Computed values

ZrHfN (Pmn21)
functional: PET-OMAD-S (machine-learned potential)
E_form: -1.42 eV atom⁻¹

CrCuSe2 (R3m), neutral Se vacancy (6-fold site), 28-atom supercell, elemental reference states
functional: DFT-PBE
remark: doubtful: it includes the strain energy of another functional's geometry
ΔEf: 0.47 eV

MgCdSSe (P3m1), (11-20) surface, 4.2 Å thick film
functional: DFT-PBEsol
mean nearest-neighbour distance: 2.431 angstrom
film thickness (nucleus to nucleus): 2.563 angstrom
shortest interatomic distance: 2.383 angstrom

FeAlF5 (Immm), (100) surface, 5.4 Å film
functional: RPBE
ionization potential (IP): 3.82 eV

rutile VO2 (P42/mnm), (100) surface, 9.1 Å film
functional: DFT-r2SCAN
remark: doubtful
workfunction: 5.81 eV
measured: VO2 (P21/c): work function 4.81 eV

TaAlMg2O6 (Fm-3m)
functional: DFT-PBE
mean electronic dielectric constant ε∞: 4.455

Al5Cu3Ru2 (C2/m)
functional: DFT-PBEsol
density of states within about 0.2 eV of the Fermi energy: 0.379 states/eV per atom
Voigt–Reuss–Hill shear modulus: 78.55 GPa
Young's modulus (Voigt–Reuss–Hill average): 202.9 GPa

Ti5Ge3 (P63/mcm), substitutional Zr impurity at the Ti site (15-fold site), substituted fraction x = 1/20
functional: DFT (LDA)
density of states within about 0.4 eV of the Fermi energy: 0.723 states/eV per atom

AlAu (P21/m), (100) surface, 19.1 Å thick film
functional: DFT-r2SCAN
remark: doubtful: it includes the strain energy of another functional's geometry
surface energy γ: 1.29 J m⁻²

Ti3NbO8 (P2/m), neutral O vacancy (site 3 of 4), 24-atom supercell, elemental reference states
functional: DFT-PBEsol
ΔEf: 5.49 eV

Sc2CO (P-6m2), (11-20) surface, 3.8 Å film
functional: DFT-PBEsol
calculated energy band gap: 0.25 eV

SnNi3 (Pmmn), (100) surface, 6.3 Å thick film
functional: DFT (LDA)
remark: doubtful: it includes the strain energy of another functional's geometry
surface energy γ: 2.09 J m⁻²